Calculated properties

1. PtSeO4 (Cmcm), at 2.5 GPa: evGW@r2SCAN calculated E_g^dir 1.720 eV
2. carbon dioxide (P4_2/mnm, tetragonal), P = 1.5 GPa: MVS (remark: doubtful) hole eff. mass (directional harmonic avg.) 2.460 m_e
3. Ga2TeS (R3m), -1% uniaxial strain along [1-100]: PET-MAD-S 1.6+D3(BJ) (machine-learned potential) volume per atom 25.5 Å^3/atom
4. Ni9InSn2 (P4/mmm, tetragonal): MS0 density of states N(E) averaged over approximately E_F ± 0.4 eV 0.570 states/eV per atom, spin polarization near the Fermi level -23.92 %, largest atomic spin magnetic moment 0.507 Bohr magnetons
5. Sc6MgZnO2 (Fm-3m, cubic), biaxial ε_∥ = +0.8%, (110) plane: rev-vdW-DF2 density of states N(E) averaged over approximately E_F ± 0.2 eV 0.487 states/eV per atom
6. V5Se4 (I4/m, tetragonal): PBEsol+DMFT largest long-lived d-shell local moment in the paramagnetic state 0.391 Bohr magnetons, largest instantaneous d-electron local moment 1.941 Bohr magnetons, effective mass enhancement 1.428
7. Ni4TiSi3 (Cmm2, orthorhombic): DFT (r2SCAN) density of states N(E) averaged over approximately E_F ± 0.2 eV 0.361 states/eV per atom, G_VRH 60.00 GPa, E_VRH 162.3 GPa, Poisson's ratio (Hill) 0.352, longitudinal wave speed c_L in a polycrystal 6.356 km/s, isotropic aggregate V_S 3.034 km/s
8. L10 TiIr, strained +5.4% in shear between [001] and [100]: HSE12s+SOC density of states N(E) averaged over approximately E_F ± 0.2 eV 0.597 states/eV per atom, Fermi velocity averaged over the Fermi surface 5.517 10⁵ m/s, ΔE vs. the undeformed cell 10.93 meV/atom, shearing stress 4.720 GPa
9. Zr2I5F (Amm2, orthorhombic): HSE06+D3(BJ) calculated energy band gap 0.65 eV
10. CrRuGa (P3m1): MACE-MPA-0 (machine-learned potential) volume per atom 13.6 Å^3/atom
11. AgPd7Al8 (Cm): hybrid DFT (HSE06) (remark: doubtful: it includes the strain energy of another functional's geometry) enthalpy of formation -0.78 eV/atom
12. Cd4HgZnSe6 (P3m1, trigonal): DFT (r2SCAN) (remark: without LO-TO splitting) highest phonon wavenumber at q = 0 (without LO–TO splitting) 222 cm⁻¹
13. HgZn5S5Se (P3m1, trigonal): HLE17 hole eff. mass (directional harmonic avg.) 0.650 m_e
14. PbZn4Se5 (I-4m2, tetragonal): DFT-PBEsol volume per atom 24.9 Å^3/atom
15. SZO (Cmcm, orthorhombic), P = 5 GPa: DFT (r2SCAN) (remark: doubtful) hole eff. mass (directional harmonic avg.) 1.824 m_e
16. MnFe3PtNi (Pmm2), at 2.5 GPa: DFT (LDA) (remark: doubtful) magnetization M 0.85 μB/atom